Formula	System	Theory	Remark	Total segregation energy divided by the number of solute atoms (from the most stable site in bulk NiAl, negative if bound) [eV]
CsCl-type NiAl Σ75 (3 -4 0)/(2 -11 10) asymmetric grain boundary (θ = 52.2°) with O solute atoms	energetically lowest configuration sampled, 4.88 solute atoms per square nanometre	DFT (r2SCAN)	not checked against measurements; the solute changed the boundary's structure; a lower structure may exist	-3.08